Relaxed structures from a DFT study of interstitial H near the interface of amorphous HfO2 on amorphous SiO2

They can include metastable forms and reference structures, such as a clean host or a free molecule. Learned potentials proposed many of the starting structures, and made any amorphous part.

A periodic cell (HHf80O300Si70, net moment 1 μB), relaxed in HSE06:
451
Lattice="11 11 0 -11 11 0 0 0 24.3671" pbc="T T T"
O -4.021 14.691 0.074
O 7.038 14.687 0.089
Hf -2.97 18.355 0.131
Hf -2.972 7.359 0.17
Hf -7.722 10.767 0.223
Hf 3.335 10.788 0.223
Si -3.063 13.378 0.202
Si 8.006 13.383 0.19
O 0.772 19.692 0.47
O 1.187 3.279 0.558
O 0.792 8.787 0.593
O 1.198 14.269 0.567
Hf -6.675 7.621 0.878
Hf 4.327 7.62 0.901
O -4.034 12.266 0.941
O 7.052 12.265 0.936
O -1.682 2.815 1.077
O -1.735 13.82 1.063
Hf -0.419 15.626 1.138
Hf -0.4 4.648 1.16
O -4.767 8.026 1.237
O 6.247 8.026 1.2
O -9.423 11.263 1.265
O 1.676 11.281 1.276
Hf -0.206 21.307 1.27
O -2.009 8.711 1.435
Hf -0.169 10.476 1.422
O -1.958 19.721 1.373
O -2.276 5.818 1.483
Hf -3.754 10.086 1.498
Hf 7.277 10.101 1.472
O -2.283 16.841 1.484
O -7.599 9.281 1.857
O 3.492 9.317 1.875
O -7.051 11.892 1.858
O 4.002 11.925 1.879
O 9.064 11.146 1.961
O -2.024 11.164 1.973
Hf -8.795 13.116 2.065
Hf 2.227 13.108 2.083
O 0.653 5.913 2.289
O 0.655 16.852 2.285
O 3.443 6.726 2.47
O -6.819 14.385 2.503
O 4.171 14.409 2.523
O 3.458 17.715 2.453
Hf -5.359 12.96 2.681
Hf 5.663 12.979 2.697
O 0.133 12.34 2.849
O -5.203 10.797 2.914
O 5.868 10.815 2.925
O 0.215 20.09 2.934
O 0.213 1.547 2.959
O 0.193 9.169 3.011
O -3.634 14.013 2.966
O 7.398 14.027 2.986
Hf -1.735 1.895 3.087
Hf -1.764 12.893 3.11
O -1.157 4.147 3.225
Hf -3.076 4.983 3.225
Hf 1.634 7.672 3.223
O -1.185 15.124 3.21
Hf -3.101 15.968 3.212
Hf 1.654 18.616 3.216
O 7.56 9.136 3.275
O -3.458 9.206 3.349
O 1.611 3.55 3.396
Hf -1.671 8.339 3.445
O 1.476 14.418 3.426
Hf -1.652 19.269 3.394
Hf -7.302 10.464 3.487
Hf 3.755 10.488 3.505
O -4.988 5.538 3.624
O -5.023 16.485 3.645
Hf 3.988 5.082 3.663
Hf 4.052 16.116 3.667
O -8.442 12.04 3.923
O 2.53 12.012 3.929
Hf 0.408 5.033 4.314
O -2.645 6.709 4.316
O 8.207 11.595 4.34
Hf 0.402 15.971 4.326
O -2.639 17.662 4.306
O -0.065 7.145 4.411
O 2.781 8.793 4.449
O -2.798 11.625 4.384
O -0.058 18.101 4.403
O -8.252 8.765 4.462
O 2.201 6.026 4.595
O -5.614 12.673 4.625
O 5.321 12.701 4.607
O 2.216 16.974 4.566
Hf 6.713 10.083 4.842
Hf -4.359 10.189 4.867
Hf 1.119 2.027 4.967
Hf 1.15 12.975 5.057
O -1.007 2.352 5.172
O -6.357 10.208 5.217
O 4.727 10.176 5.21
O -0.962 13.352 5.162
O 3.876 3.893 5.315
O 3.913 14.911 5.306
O -1.712 20.079 5.283
O -3.327 4.472 5.428
O 6.169 8.162 5.445
O -1.682 9.12 5.359
O -3.32 15.426 5.441
O -4.845 8.233 5.454
O 4.482 6.3 5.556
O -10.722 11.2 5.612
O 4.509 17.324 5.553
Hf -4.413 6.287 5.688
Hf -4.453 17.209 5.696
O 1.273 3.908 5.807
O 0.306 11.191 5.788
O 1.316 14.898 5.824
O -0.799 5.331 6.01
O -0.797 16.304 6.024
Hf -6.855 8.396 6.135
Hf 4.142 8.38 6.117
Hf -1.791 11.33 6.116
Hf 9.207 11.386 6.069
Hf -1.113 7.336 6.235
Hf -1.128 18.318 6.2
Hf -6.565 13.183 6.311
Hf 4.459 13.22 6.339
Hf -1.89 3.659 6.557
Hf 2.766 5.177 6.574
O -8.599 12.632 6.615
Hf -1.871 14.619 6.57
Hf 2.805 16.177 6.567
O -3.694 10.697 6.696
O 7.344 10.665 6.675
O 2.448 12.673 6.661
O -2.904 17.78 7.035
O -2.904 6.833 7.053
O 0.499 8.097 7.148
O 0.473 19.13 7.112
Hf -10.136 10.168 7.162
O -2.577 12.857 7.157
O 8.395 12.873 7.15
O -8.228 9.656 7.384
O 2.792 9.73 7.376
Hf 0.841 10.132 7.365
O 3.207 7.032 7.46
O -6.138 11.591 7.541
O 4.93 11.582 7.523
O 5.949 13.914 7.532
O 3.257 18.017 7.489
O -5.151 13.925 7.554
O 9.869 10.357 7.742
O 3.394 3.708 7.932
O -5.888 8.794 7.885
O 5.114 8.765 7.872
O -1.172 10.398 7.866
O 3.472 14.73 7.921
O 1.244 16.637 7.926
O 0.046 3.078 8.021
O 1.268 5.563 8.003
O -5.099 5.806 8.046
O 0.054 14.087 7.998
O -5.134 16.789 8.007
Hf 6.804 12.009 8.223
Hf -4.226 12.073 8.259
Hf 1.855 2.27 8.513
O -2.146 4.298 8.46
O -2.16 15.205 8.546
Hf 1.877 13.303 8.59
O -10.059 11.464 8.683
Hf 1.723 18.523 8.732
Hf 1.72 7.448 8.788
O 0.923 11.524 8.837
Hf -3.164 6.068 8.94
Hf 4.079 10.348 8.936
Hf -3.185 17.039 8.903
Hf -6.955 10.387 8.962
Hf -0.136 4.674 9.224
O -1.172 6.545 9.25
Hf -5.905 15.012 9.218
Hf 5.212 15.007 9.191
Hf -0.041 15.703 9.18
Hf -6.048 7.415 9.305
Hf 4.938 7.367 9.29
O -1.194 17.516 9.268
O -7.646 12.325 9.547
O 3.402 12.282 9.504
O 0.495 8.992 9.578
O -4.934 10.481 9.609
O 6.149 10.453 9.57
O -2.616 11.976 9.65
O 8.5 12.107 9.627
O 0.463 19.966 9.638
O -7.76 8.51 9.684
O 3.245 8.489 9.665
Hf 10.154 10.804 9.728
O -4.017 7.648 9.788
O 6.982 7.596 9.767
Hf -0.879 10.944 9.813
O 3.844 5.784 9.9
O 3.913 16.785 9.912
O 6.098 13.225 9.954
O -5.06 13.228 10.091
O 1.509 14.721 10.106
O -4.147 15.661 10.143
O -4.057 4.65 10.171
O 1.423 3.587 10.273
Hf -3.029 13.937 10.264
O 1.146 17.335 10.411
O 1.115 6.315 10.483
Hf 8.034 13.905 10.549
O 9.113 9.246 10.664
O -1.861 9.348 10.698
O -1.121 3.747 10.872
Hf -0.553 7.737 10.873
Hf -3.906 9.399 10.947
O 4.095 14.611 10.94
Hf -0.53 18.671 10.877
Hf 7.092 9.347 10.955
O -7.006 14.656 11.021
O -1.241 15.107 11.048
O -0.114 0.959 11.101
O -0.444 12.428 11.095
O 3.937 10.551 11.246
O 5.182 8.311 11.252
O -5.832 8.376 11.286
O -7.09 10.629 11.285
Hf 2.689 16.031 11.276
Hf 2.624 5.099 11.437
Hf 4.162 12.646 11.429
Hf -6.763 12.701 11.431
H -1.556 15.949 11.476
Hf 0.3 2.67 11.875
O -1.972 6.706 11.915
O -1.967 17.491 11.895
Si -6.801 9.33 12.193
Si 4.227 9.264 12.173
O 7.401 10.839 12.165
O -3.623 10.885 12.181
O -8.604 12.892 12.393
O 2.478 12.911 12.395
O -2.839 13.348 12.394
O 7.927 13.392 12.402
O 0.399 8.005 12.545
Hf -0.737 13.569 12.607
O 0.38 18.691 12.607
O 1.062 4.415 12.938
O 7.301 8.104 12.93
O 5.5 12.547 12.854
O -5.396 12.711 12.875
O 3.524 5.889 13.014
O -3.726 8.251 12.965
O 3.006 8.623 13.017
O -8.074 8.722 12.982
Si -3.882 12.21 13.025
Si 7.053 12.16 13.01
O 3.392 16.86 12.971
O 0.656 15.013 13.215
Si -2.561 7.141 13.327
Si -2.597 17.939 13.297
O 5.272 9.678 13.38
O -5.791 9.787 13.412
O 0.293 1.998 13.759
Si -9.236 12.374 13.828
Si 1.875 12.384 13.793
O -9.338 10.786 13.856
O 0.266 12.452 13.859
O 2.321 10.863 13.968
Si 0.099 7.718 14.09
Si 6.221 8.602 14.103
Si -4.835 8.703 14.119
O -3.284 16.708 14.09
O -1.328 4.256 14.195
O -3.244 5.972 14.2
Si 0.051 18.481 14.155
O -5.687 7.355 14.342
O -1.501 7.916 14.286
Si -8.793 9.359 14.303
Si 4.287 17.069 14.295
O -1.556 18.681 14.29
Si 0.264 4.658 14.371
Si 4.337 6.022 14.389
O 5.433 7.239 14.402
Si 2.427 9.336 14.372
O -1.473 14.943 14.541
O 5.095 15.674 14.499
O 0.453 6.24 14.601
O -3.419 11.943 14.561
O 7.458 11.895 14.552
Si 0.14 15.461 14.683
O -6.005 15.558 14.672
O 0.347 17.035 14.793
O 1.021 8.757 14.901
O 0.977 19.531 14.934
O -8.261 12.915 14.972
O 2.612 13.228 14.955
Si -2.562 4.812 15.108
O 7.115 9.326 15.234
O -3.937 9.416 15.269
Si -2.745 15.724 15.261
O -7.718 9.508 15.486
O -3.759 3.843 15.647
O 3.451 9.212 15.617
Si 7.636 10.816 15.71
Si -3.257 10.851 15.733
O 3.461 17.297 15.693
O 0.722 3.966 15.756
O 3.509 6.339 15.763
Si 5.624 14.946 15.846
O -3.906 14.784 15.872
O 4.945 13.498 16.106
O 0.586 14.824 16.082
Si -5.532 14.854 16.057
O -1.709 10.871 16.247
O 9.153 10.902 16.284
Si 3.422 13.013 16.329
O -6.162 13.39 16.349
O -1.816 5.403 16.411
O -2.092 16.591 16.444
Si -7.713 12.933 16.484
O 0.203 1.528 16.78
O 3.295 11.5 16.834
Si -7.663 9.961 17.026
O 6.701 11.196 16.962
O 0.415 12.316 16.983
Si 0.811 3.026 17.06
Si 3.398 9.927 17.062
O -4.049 11.294 17.061
O 5.096 15.831 17.116
Si 4.18 17.175 17.148
Si 4.24 6.24 17.214
O -8.027 11.515 17.169
Si 0.972 13.827 17.294
O -6.08 15.761 17.294
O 2.401 2.96 17.362
O 5.526 7.212 17.384
Si 9.964 11.705 17.437
O 2.582 13.863 17.435
O -5.781 7.367 17.48
O -6.157 9.886 17.48
Si -0.939 11.575 17.5
O -8.553 8.983 17.936
O 4.749 9.675 17.857
Si -2.118 5.719 17.956
O -3.45 6.56 18.032
O 2.304 9.211 18.013
Si -4.814 10.379 18.13
Si -2.043 16.719 18.052
Si 6.168 10.308 18.177
O 9.087 12.828 18.24
O 3.178 6.671 18.347
O -1.784 12.749 18.262
O 3.063 17.372 18.305
O 0.054 3.55 18.4
O -4.021 9.026 18.534
O 7.085 9.013 18.505
O -0.722 17.527 18.475
O -0.905 6.568 18.564
Si -4.588 7.513 18.559
Si 6.492 7.508 18.645
O 10.413 10.643 18.573
O -3.293 17.5 18.619
O -0.649 10.481 18.655
O 0.295 14.286 18.693
O -2.142 15.264 18.708
O -2.389 4.36 18.777
Si -1.385 3.138 19.047
Si 2.646 18.789 19.013
Si 2.554 7.996 19.069
Si -1.245 14.014 19.131
O -5.071 11.243 19.45
O 6.031 11.253 19.453
O 1.158 7.603 19.695
O 1.271 18.561 19.76
Si -0.368 7.226 19.923
Si -0.279 18.222 19.863
O -5.024 7.07 20.059
O 5.772 7.243 20.061
O -7.279 8.297 20.126
Si 9.937 10.219 20.065
Si -1.153 10.175 20.166
O -1.059 19.611 20.16
O 3.511 8.474 20.3
O -1.168 8.574 20.333
O -2.637 10.745 20.429
O 8.458 10.758 20.411
O -1.355 2.904 20.661
Si -4.049 11.479 20.663
Si 7.049 11.493 20.661
O -1.385 13.807 20.735
O -3.865 13.065 20.8
O 7.208 13.078 20.809
O -0.502 6.158 21.134
Si -6.225 7.496 21.065
Si 4.621 7.621 21.12
O -0.539 17.173 21.075
O -0.052 21.909 21.124
O -0.157 10.901 21.22
Si -2.657 2.866 21.635
O 3.876 6.305 21.693
Si -2.72 13.813 21.651
O 3.97 17.23 21.662
O -3.222 4.326 22.011
O -4.743 10.92 21.994
O 6.347 10.926 21.984
O -3.242 15.294 22.001
O -5.585 8.439 22.235
O 5.352 8.499 22.291
O 0.983 1.881 22.58
O 1.004 7.562 22.649
Si -10.564 11.34 22.591
O 0.989 12.888 22.589
O -5.838 15.253 22.649
Si -0.349 17.583 22.636
O 1.022 18.51 22.557
Si -0.339 6.603 22.686
Si 0.411 11.358 22.656
O 5.191 15.202 22.704
O 2.57 4.126 22.776
O 2.584 15.12 22.776
Si 3.84 5.169 22.863
O -9.267 10.292 22.919
Si 3.874 16.135 22.867
Si -4.893 9.695 23.002
Si 6.132 9.728 23.007
O 1.715 10.315 22.96
O 8.55 13.07 23.047
O -2.549 13.015 23.062
Si -4.351 15.629 23.144
O -1.593 18.447 23.123
Si -4.324 4.626 23.17
O -1.602 7.442 23.163
Si 1.95 2.816 23.507
Si 1.966 13.812 23.512
Si 1.592 19.676 23.478
O -4.243 6.152 23.593
Si 1.568 8.729 23.576
O -4.231 17.156 23.554
O -0.204 5.364 23.719
O -0.227 16.352 23.689
O -7.829 8.62 23.821
O -3.523 9.339 23.787
O 7.503 9.336 23.773
O 10.43 11.012 23.777
O 3.166 8.656 23.872
O -0.546 11.09 23.894
O -7.933 12.802 24.102
O 3.102 12.813 24.093
O 3.908 5.95 24.265
O -5.782 10.227 24.265
O 5.289 10.306 24.279
O 3.912 16.948 24.251

A periodic cell (HHf80O300Si70, charge -1), relaxed in HSE06:
451
Lattice="11 11 0 -11 11 0 0 0 24.3671" pbc="T T T"
O -3.973 14.642 0.075
O 7.042 14.664 0.067
Hf -2.951 18.345 0.096
Hf -2.973 7.331 0.216
Hf 3.417 10.789 0.217
Si -3.017 13.318 0.167
Si 8.047 13.39 0.198
Hf -7.78 10.741 0.284
O 0.797 19.614 0.416
O 1.241 14.254 0.549
O 1.173 3.281 0.557
O 0.908 8.773 0.693
Hf -6.672 7.614 0.891
Hf 4.369 7.589 0.922
O -3.98 12.19 0.902
O 7.128 12.252 0.939
O -1.692 13.763 1.027
O -1.654 2.834 1.101
Hf -0.39 15.6 1.094
Hf -0.403 4.661 1.164
O 6.293 8.036 1.181
Hf -0.213 21.208 1.17
O -4.766 7.998 1.292
O -9.504 11.281 1.308
O 1.77 11.263 1.304
O -2.255 16.763 1.333
O -1.928 19.705 1.353
O -2.291 5.767 1.497
O -2.025 8.641 1.513
Hf 7.323 10.121 1.454
Hf -0.091 10.503 1.471
Hf -3.715 10.041 1.557
O 3.633 9.338 1.837
O -7.666 9.251 1.884
O -7.076 11.835 1.898
O 4.065 11.955 1.864
O -1.983 11.114 2.015
O 9.189 11.173 1.98
Hf 2.284 13.128 2.078
Hf -8.739 13.186 2.101
O 0.599 5.975 2.289
O 0.628 16.873 2.252
O -6.734 14.277 2.437
O 3.42 6.718 2.463
O 4.184 14.424 2.537
O 3.465 17.711 2.459
Hf -5.321 12.871 2.686
Hf 5.691 13 2.743
O 0.162 12.335 2.769
O -5.21 10.735 2.926
O 5.928 10.866 2.912
O -3.61 13.927 2.898
O 0.233 20.085 2.905
O 7.463 14.009 3.019
Hf -3.151 15.902 3.006
O 0.339 1.838 3.108
Hf -1.681 1.91 3.124
O 0.199 9.188 3.056
Hf -1.73 12.875 3.093
O -1.199 15.106 3.143
O 1.959 3.891 3.206
Hf 1.627 7.67 3.199
O 7.621 9.191 3.242
Hf 1.666 18.615 3.215
O -1.113 4.157 3.268
Hf -3.048 4.974 3.279
O 1.475 14.434 3.395
O -5.07 16.436 3.439
Hf -1.618 19.281 3.411
Hf -1.635 8.349 3.524
O -3.419 9.221 3.454
Hf -7.339 10.447 3.524
Hf 3.773 10.499 3.482
Hf 3.856 4.955 3.584
O -4.969 5.523 3.651
Hf 4.046 16.129 3.695
O 2.568 12.055 3.917
O -8.425 12.076 3.971
O -2.693 17.62 4.083
Hf 0.472 5.038 4.31
Hf 0.365 16 4.27
O -2.623 6.713 4.355
O 2.789 8.812 4.364
O -2.793 11.619 4.411
O 8.273 11.588 4.353
O -0.08 18.119 4.424
O -0.037 7.129 4.461
O -8.267 8.764 4.477
O 2.196 16.986 4.534
O 5.333 12.754 4.64
O 2.236 6.062 4.66
O -5.556 12.615 4.658
Hf 6.745 10.114 4.812
Hf -4.38 10.212 4.914
Hf 1.184 13.03 5.046
Hf 1.104 1.9 5.105
O 4.772 10.149 5.131
O -0.958 13.328 5.114
O -6.382 10.201 5.243
O -1.011 2.299 5.252
O 6.219 8.182 5.316
O -7.055 14.869 5.313
O 3.841 14.919 5.302
O -3.393 15.379 5.255
O -1.763 20.003 5.326
Hf -4.398 17.237 5.39
O -3.314 4.475 5.458
O -4.858 8.247 5.479
O -1.543 9.101 5.465
O 4.588 6.243 5.603
O 0.333 11.199 5.605
O 4.508 17.322 5.564
O 1.335 3.836 5.715
Hf -4.424 6.302 5.688
O -10.714 11.139 5.775
O 1.239 14.95 5.792
O -0.884 16.291 5.903
O -0.751 5.281 6.04
Hf 4.213 8.327 6.063
Hf -1.722 11.353 6.092
Hf 9.182 11.393 6.145
Hf -6.892 8.379 6.157
Hf -1.092 7.258 6.309
Hf -6.513 13.182 6.346
Hf -1.18 18.267 6.266
Hf 4.413 13.28 6.378
Hf -1.988 14.63 6.436
Hf -1.892 3.635 6.604
Hf 2.836 5.16 6.606
Hf 2.714 16.161 6.598
O -3.591 10.611 6.745
O 7.308 10.681 6.676
O -8.521 12.636 6.675
O 2.42 12.729 6.655
O 2.919 9.672 6.95
Hf 0.99 9.97 6.998
O -3.05 17.673 6.974
O -2.927 6.805 7.068
O 0.43 19.05 7.146
O 0.533 7.996 7.245
O -2.563 12.83 7.16
O 8.328 12.879 7.178
O -8.25 9.726 7.398
O 4.889 11.573 7.417
O 3.12 18.038 7.421
Hf 0.789 21.068 7.373
O 3.194 7.005 7.469
O -6.052 11.552 7.546
O -4.997 13.832 7.589
O 5.882 13.915 7.632
O 5.098 8.75 7.829
O 9.768 10.36 7.814
O -0.899 10.497 7.837
O 3.51 3.682 7.947
O -5.934 8.741 7.91
O 3.418 14.769 7.936
O 0.017 3.067 7.983
O 0.081 13.98 7.996
O 1.194 16.577 7.974
O 1.316 5.447 8.053
O -5.173 5.83 8.113
Hf 6.709 11.993 8.24
Hf -4.149 11.937 8.263
O -2.097 15.376 8.251
O 5.694 5.71 8.422
Hf 1.848 2.292 8.534
O -2.208 4.268 8.509
O 1.642 11.026 8.543
Hf 3.787 10.45 8.729
Hf 1.752 13.099 8.705
O -10.139 11.535 8.763
Hf 1.693 18.432 8.808
Hf 1.744 7.307 8.947
Hf -3.24 6.062 8.968
Hf -6.956 10.357 8.957
Hf -3.242 16.98 8.951
Hf -0.193 15.627 9.139
Hf -0.192 4.644 9.246
O -1.23 6.527 9.211
Hf -5.72 14.851 9.242
O -1.252 17.541 9.212
Hf 4.86 7.448 9.302
Hf 5.071 15.032 9.256
Hf -6.071 7.408 9.395
O 3.138 8.669 9.515
O -7.655 12.298 9.513
O 3.533 12.446 9.479
O 0.439 19.983 9.536
O -4.896 10.404 9.578
O 6.054 10.497 9.556
O 8.432 12.169 9.644
O -7.787 8.514 9.691
O -2.517 11.925 9.655
O 6.919 7.61 9.781
O -4.027 7.659 9.845
O 0.414 8.867 9.765
Hf -0.732 10.72 9.765
Hf 10.046 10.889 9.787
O 3.783 16.836 9.941
O 3.377 6.176 10.041
O -4.988 13.078 10.118
O 6.016 13.254 10.072
O -3.901 15.395 10.114
O -4.145 4.676 10.207
O 1.407 14.661 10.241
O 1.376 3.517 10.31
O 0.458 12.233 10.289
O 0.876 6.145 10.544
O 1.059 17.333 10.476
O 9.039 9.306 10.613
Hf 7.963 13.958 10.564
O -1.896 9.34 10.8
Hf -2.923 13.633 10.828
O -1.195 14.751 10.788
Hf -0.628 18.708 10.837
O -1.159 3.744 10.895
Hf -0.659 7.605 10.944
Hf 7.003 9.388 10.914
O -6.975 14.736 10.931
Hf -3.916 9.439 11.029
O 4.011 14.685 11.045
O -0.214 0.927 11.243
O 5.073 8.393 11.246
O -5.849 8.39 11.332
O -7.098 10.63 11.278
O 3.829 10.654 11.297
Hf -6.867 12.719 11.414
Hf 4.248 12.687 11.408
Hf 2.56 16.071 11.426
Hf 2.538 5.096 11.47
H -1.455 12.577 11.762
Hf 0.208 13.591 11.764
Hf 0.23 2.66 11.943
O -2.144 6.62 11.915
O -2.033 17.666 11.873
O 7.332 10.882 12.142
Si -6.817 9.353 12.226
Si 4.144 9.357 12.181
O -3.794 11.057 12.154
O 2.398 12.915 12.295
O -8.666 12.957 12.389
O 7.93 13.424 12.421
O 0.314 18.98 12.529
O 0.353 7.731 12.608
O -3.506 13.611 12.669
O 7.22 8.208 12.942
O 5.498 12.609 12.922
O 0.945 15.281 12.899
O 3.448 5.897 13.036
O -3.745 8.275 13.024
O -8.078 8.738 13.025
O 2.909 8.678 12.983
Si 7.05 12.193 13.025
O -5.803 12.531 13.039
O 0.932 4.394 13.05
O 3.39 16.891 13.055
Si -4.221 12.245 13.169
Si -2.665 7.063 13.349
Si -2.631 18.077 13.287
O 5.179 9.751 13.405
O -5.811 9.773 13.463
O 0.271 12.76 13.599
Si 1.825 12.415 13.743
O 0.299 1.969 13.839
O 2.022 10.853 13.932
Si -9.192 12.446 13.88
O -9.123 10.865 13.977
Si 6.148 8.685 14.118
O -3.31 16.881 14.129
Si 0.028 18.631 14.063
O -3.366 5.879 14.184
Si 0.034 7.578 14.165
Si -4.88 8.671 14.173
O -1.403 15.151 14.208
O -1.571 7.781 14.307
Si 2.286 9.345 14.335
Si 0.186 15.564 14.34
O -1.571 18.815 14.275
O -1.409 4.214 14.443
Si 4.3 6.07 14.382
O -5.686 7.305 14.358
O 5.339 7.333 14.43
Si -8.741 9.375 14.373
Si 4.272 17.042 14.384
Si 0.198 4.587 14.523
O 7.512 11.913 14.55
O 0.396 17.144 14.534
O -5.944 15.65 14.612
O 5.007 15.611 14.63
O -3.722 11.876 14.656
O 0.395 6.16 14.815
O 0.925 8.697 14.9
O 2.682 13.174 14.866
O 0.952 19.625 14.927
O -8.213 13.087 14.967
Si -2.62 15.776 15.093
Si -2.694 4.831 15.229
O 7.059 9.391 15.26
O -4.026 9.342 15.371
O 3.346 9.283 15.548
O -7.681 9.375 15.594
Si 7.728 10.837 15.703
O -3.789 14.847 15.744
O 0.645 14.882 15.732
O 3.442 6.305 15.756
Si -3.456 10.822 15.818
O 7.151 14.825 15.791
O 3.516 17.345 15.805
O 0.704 3.881 15.888
Si 5.526 14.87 15.979
Si -5.396 14.96 15.969
O 9.286 10.888 16.191
O 4.853 13.411 16.237
O -1.911 10.889 16.318
Si 3.29 12.988 16.344
O -6.024 13.499 16.273
Si -7.546 13 16.427
O -1.868 16.453 16.354
O -2.102 5.658 16.485
O 0.184 12.466 16.8
O 0.389 1.399 16.86
O 2.968 11.505 16.868
Si 3.34 9.955 17.011
O 6.949 11.272 17.039
Si 0.801 13.967 17.049
Si -7.639 9.94 17.099
O -4.311 11.239 17.118
O -7.711 11.533 17.052
Si 0.951 2.919 17.151
Si 4.151 6.218 17.213
O -5.933 15.87 17.219
Si 4.308 17.21 17.219
O 2.397 13.918 17.331
O 4.976 15.727 17.257
O 2.55 2.926 17.399
O -5.384 7.156 17.38
Si 10.073 11.614 17.414
O 5.199 7.413 17.512
Si -1.079 11.689 17.464
O 4.793 9.963 17.617
O -6.246 9.596 17.787
Si -2.131 16.745 17.909
O 2.416 9.081 18.001
O -8.693 9.166 18.045
Si -2.024 5.734 18.082
O -3.462 17.583 18.058
Si 6.196 10.413 18.153
O 9.234 12.749 18.242
O -1.954 12.847 18.212
Si -4.886 10.275 18.253
O 3.031 6.455 18.36
O 0.061 14.51 18.394
O 3.279 17.644 18.38
O 0.247 3.394 18.533
O -0.674 6.487 18.543
O 10.418 10.498 18.536
O -0.898 17.59 18.479
Si 6.4 7.537 18.585
O -3.928 9.012 18.558
O 6.966 9.05 18.57
O -0.643 10.672 18.65
O -2.201 4.263 18.696
O -3.214 6.552 18.724
Si -4.475 7.492 18.674
O -2.37 15.385 18.739
Si -1.399 14.142 19.02
Si -1.243 3.045 19.07
Si 2.624 7.876 19.067
Si 2.595 18.943 19.081
O 6.024 11.335 19.444
O -5.101 11.134 19.583
O 1.203 18.476 19.659
O 1.254 7.659 19.831
Si -0.283 7.247 19.912
Si -0.347 18.2 19.854
O 5.956 7.08 20.079
O -5.237 7.21 20.062
Si -1.119 10.22 20.136
Si 9.942 10.19 20.053
O 3.716 8.347 20.182
O -1.117 8.61 20.184
O -1.08 19.592 20.246
O -7.489 8.454 20.333
O 8.475 10.778 20.367
O -2.608 10.747 20.463
Si 7.07 11.515 20.639
O -1.398 13.878 20.631
O -1.298 2.865 20.69
Si -4.026 11.462 20.728
O -3.853 13.055 20.786
O 7.247 13.094 20.828
Si 4.77 7.519 21.096
Si -6.36 7.607 21.138
O -0.554 17.124 21.05
O -0.016 21.915 21.065
O -0.507 6.227 21.152
O -0.122 10.867 21.242
Si -2.607 2.867 21.649
Si -2.696 13.824 21.607
O 3.966 6.252 21.698
O 3.906 17.291 21.718
O 6.383 10.912 21.949
O -3.175 4.33 22.015
O -3.236 15.289 21.997
O -4.669 10.962 22.109
O 5.448 8.463 22.249
O -5.605 8.49 22.285
Si -10.547 11.315 22.549
O 1.042 18.488 22.483
O 1.01 1.85 22.584
O 1.017 12.859 22.589
Si -0.319 17.543 22.601
Si -0.35 6.636 22.713
O 1.011 7.565 22.721
Si 0.449 11.325 22.676
O -5.818 15.188 22.69
O 5.215 15.239 22.655
O 2.59 4.095 22.786
O 2.615 15.11 22.767
Si 3.872 5.126 22.881
O -9.258 10.264 22.905
Si 3.886 16.146 22.875
Si 6.193 9.713 22.974
O 1.756 10.289 22.996
O -2.491 13.012 23.011
Si -4.904 9.72 23.079
O 8.611 13.08 23.062
O -1.558 18.405 23.107
Si -4.301 4.624 23.156
O -1.601 7.485 23.205
Si -4.33 15.591 23.16
Si 1.619 19.633 23.425
Si 1.95 2.797 23.529
Si 2.005 13.793 23.497
O -4.224 6.145 23.598
Si 1.628 8.711 23.638
O -0.158 16.313 23.641
O -4.235 17.124 23.566
O -0.234 5.371 23.719
O 7.564 9.336 23.744
O 10.416 10.951 23.697
O -7.817 8.588 23.815
O 3.234 8.626 23.871
O -3.542 9.325 23.865
O -0.496 11.055 23.926
O 3.15 12.8 24.061
O 5.358 10.316 24.235
O -7.947 12.792 24.169
O 3.926 5.918 24.276
O -5.832 10.218 24.319
O 3.946 16.92 24.283
